{"compound": "AlCl3* → AlCl2* + Cl* on NiAl(110) (Al/Ni-terminated) with 3.0 nm⁻² of preadsorbed N,N'-dimethylacetamidinate", "system": "1.64 nm² cell, Me-amd: N,N'-dimethylacetamidinate", "method": "RPBE//rev-vdW-DF2", "remark": "any barrier to entering the layer is left out", "transition-state energy relative to the gas-phase reactant [eV]": 2.23}
{"compound": "reaction MoCp2Cl2* → MoCp2Cl* + Cl* on Mo(110) precovered with 1.7 (Cp) per nm²", "system": "supercell area of 1.75 nm²", "method": "r²SCAN+rVV10//rev-vdW-DF2", "remark": "the same calculation in rev-vdW-DF2 missed its lab check on clean surfaces' barriers; the path may rise further; any barrier to entering the layer is left out; only an estimate, as no saddle converged; further bonds break past the saddle", "transition-state energy relative to the gas-phase reactant [eV]": -2.43}
{"compound": "CH3CH2OH* dissociation to CH3CH2O* and H* on Ir(111) with 1.9 preadsorbed methylcyclopentadienyl groups per nm²", "system": "supercell area of 1.61 nm²", "method": "optB88-vdW//rev-vdW-DF2", "remark": "the same calculation in rev-vdW-DF2 missed its lab check on clean surfaces' barriers; any barrier to entering the layer is left out", "transition-state energy relative to the gas-phase reactant [eV]": -0.08}
{"compound": "the reaction SiHCl3* → SiCl3* + H* on Cu(111)", "method": "RPBE//rev-vdW-DF2", "transition-state energy relative to the gas-phase reactant [eV]": 0.84}
{"compound": "reaction Pt(CH2CHCH2)2* → Pt(CH2CHCH2)(CH2CHCH)* + H* on Si-terminated PtSi(011) (axes b < a < c) precovered with 5.7 I per nm²", "system": "supercell area of 1.58 nm²", "method": "rev-vdW-DF2", "remark": "this method missed its lab check on clean surfaces' barriers; only an estimate, as no saddle converged", "transition-state energy relative to the gas-phase reactant [eV]": 0.32, "coverage-induced shift of the transition-state energy from its clean-surface value, both relative to the gas phase [eV]": 3.23}
{"compound": "the reaction SiH2I2* → SiH2I* + I* on Si-terminated TaSi2(10-12) precovered with 7.9 CH3 per nm²", "system": "1.53 nm² cell", "method": "rev-vdW-DF2", "remark": "this method missed its lab check on clean surfaces' barriers; the layer has a lower arrangement that the search missed; the surface itself rearranges; a lower path, on which other bonds change too, may exist; the barrier may be too low, as DFT didn't follow the whole path", "transition-state energy relative to the gas-phase reactant [eV]": 1.56}
{"compound": "Al(CH3)2Cl(ads) → Al(CH3)2(ads) + Cl(ads) on Al-terminated RuAl(100) at an EtCp precoverage of 2.5 nm⁻²", "system": "supercell area of 1.61 nm²", "method": "optB88-vdW//rev-vdW-DF2", "remark": "the same calculation in rev-vdW-DF2 missed its lab check on clean surfaces' barriers; the saddle has no imaginary mode on a rigid slab; the layer rearranges into a higher form than its reference, and a lower one may exist; the search may have missed a lower arrangement of the layer; any barrier to entering the layer is left out", "transition-state energy relative to the gas-phase reactant [eV]": -0.62}
{"compound": "reaction Ni(tmeda)Cl2* → NiCl2* + tmeda* on Ni/Si-terminated NiSi(111) precovered with 5.2 Cl per nm²", "system": "1.54 nm² cell, tmeda: tetramethylethylenediamine", "method": "optB88-vdW//rev-vdW-DF2", "remark": "the same calculation in rev-vdW-DF2 missed its lab check on clean surfaces' barriers; the layer rearranges into a higher form than its reference, and a lower one may exist; the search may have missed a lower arrangement of the layer; the path may rise further; any barrier to entering the layer is left out; only an estimate, as no saddle converged", "transition-state energy relative to the gas-phase reactant [eV]": -1.24}